Computed values

1. Si(100)-(2×1) slab, one OH plus one H per dimer, every OH on the same row side, etch step (*Si)2(*SiH)Si(OH) + HCl(g) → (*Si)2SiCl(OH) + *SiH2 (HCl breaking the Si-Si dimer bond), 1.18 nm² surface cell: HSE06-D3(BJ)//r2SCAN+rVV10 (remark: not checked against measurements) adsorption energy before reaction (negative if bound) -0.52 eV, reaction energy from the separated reactants to the product -0.92 eV, reaction energy relative to the separated reactants, at the most favorable site found -1.00 eV